Compound, Symmetry, Functional, Remark, Result
ScZnInO4, "Imma, orthorhombic", r2SCAN+D3(BJ), doubtful, hole effective mass (harmonic mean over directions) 3.517 m₀
MgHgCdS3, "Imm2, orthorhombic", GGA-PBEsol, -, hole effective mass (harmonic mean over directions) 0.328 m₀; VRH shear modulus G 16.99 GPa; E_VRH 46.55 GPa; νH 0.369; polycrystalline P-wave velocity 4.065 km/s
RbMgH2F, "P4/mmm, tetragonal", r2SCAN+D3(BJ), -, hole effective mass (harmonic mean over directions) 0.678 m₀
CsNa2Au3Bi2, "R-3m, rhombohedral", optPBE-vdW, doubtful: it relaxed to a cell whose proportions differ from the given one's by over 8%, hole effective mass (harmonic mean over directions) 0.117 m₀; VRH shear modulus G 9.22 GPa; E_VRH 23.90 GPa; elastic tensor component C11 36.11 GPa; elastic tensor component C12 21.31 GPa
NaLiCuPS4, I-4, GGA-PBEsol, doubtful, hole effective mass (harmonic mean over directions) 1.442 m₀
ordered Mg0.4Cd0.2Zn0.4S, "R3m, rhombohedral", r²SCAN, -, hole effective mass (harmonic mean over directions) 0.654 m₀
MgBeSi2As4, I-4, GLLB-SC, -, hole effective mass (harmonic mean over directions) 0.284 m₀
lithium hexafluorotantalate, "C2/m, monoclinic", r2SCAN+D3(BJ), doubtful, hole effective mass (harmonic mean over directions) 3.873 m₀
CdPb5S2Se4, "P1, triclinic", TASK, doubtful, hole effective mass (harmonic mean over directions) 0.205 m₀
Tl3In2P3S3, "Pmm2, orthorhombic", r²SCAN, -, hole effective mass (harmonic mean over directions) 0.508 m₀; max. Γ phonon freq. (computed cell) 332.0 cm^-1; mixing enthalpy with respect to Pmm2 In5P3S3 and Pmm2 Tl5P3S3 10.30 meV per atom
ordered Mg0.5Cd0.5Se0.5Te0.5, "I2_12_12_1, orthorhombic", DFT-LDA, -, hole effective mass (harmonic mean over directions) 0.290 m₀
Li2HgS2, "I4/mmm, tetragonal", r²SCAN, -, hole effective mass (harmonic mean over directions) 0.749 m₀